Simulation summary

Crystal, Symmetry, Theory, d_min(Ca–any atom) [Å]
CaC2-III, C2/m, DFT-PBEsol, 2.541